Computed values

crystal; space group; case; lab value; functional; remark; result
CaPdGa11; P-1; neutral Ga vacancy (10-fold site), 26-atom cell; -; rev-vdW-DF2; -; average DOS within approximately ±0.4 eV of the Fermi level 0.355 states/eV per atom
Pb₃CdSeTe₃; Pmmm; Ga at the Cd position, substituted fraction x = 1/4; -; DFT-LDA; -; calculated E_LUMO − E_HOMO 0.000 eV
rocksalt AgCl(001); -; 8.2 Å thin film; AgCl (Fm-3m): ionisation energy = 7.55 eV (UPS); DFT-LDA; -; E_vac − E_VBM 5.82 eV
PdAuIn4; P4/mmm; neutral Pd-on-Au antisite, 24-atom cell; -; HSE; -; average DOS within approximately ±0.4 eV of the Fermi level 0.328 states/eV per atom
Ti2FeAl3; P63/mmc; (10-10) surface, 8.7 Å film; -; GGA-PBEsol; -; WF 4.00 eV
ordered HfTa₁.₅Nb₀.₅C₃; P1̄; -; -; r²SCAN; -; "unit cell dimension a 3.196 Å; b-axis lattice constant 5.543 Å; c lattice constant 8.438 Å"
Ca₂ZrSnN₄; P2/m; -; -; r²SCAN; -; heat of formation -1.17 eV per atom
chalcopyrite ZnSnP₂; -; Bi at the P position, substituted fraction x = 1/16; -; HSE; doubtful: it includes the strain energy of another functional's geometry; ΔE_sub 1.18 eV